Calculated properties

crystal; system; functional; remark; oxygen-17 quadrupolar coupling C_Q [MHz]
amorphous In-Ga-Zn oxide (In:Ga:Zn = 3:2:1); "O atom (bonded to 3 In; 3.10 Å from the defect) at an O vacancy holding one H (charge -1; as H on metal; the missing O was bonded to 2 In and 2 Ga; nearest metals Ga at 1.7 Å, Ga at 1.9 Å, In at 2.9 Å, In at 3.4 Å and In at 3.4 Å)"; LAK on r2SCAN geometries; "such values missed their lab check; a learned potential made the glass; it may ionize in a larger cell; metals trap two of the electrons, and in HSE06 such forms are almost never as stable as charge +1; includes a lasting rearrangement of the glass"; 4.40
amorphous In-Ga-Zn oxide (In:Ga:Zn = 1:3:2); "O atom (bonded to 2 Ga and 2 Zn; 3.16 Å from the defect) at an O vacancy holding one H (charge +1; as H on metal; the missing O was bonded to 1 Ga and 3 Zn; nearest metals Zn at 1.9 Å, Zn at 1.9 Å, Ga at 2.4 Å, Zn at 3.0 Å and Ga at 3.4 Å)"; HSE06 on r2SCAN geometries; "such values missed their lab check; a learned potential made the glass"; -2.74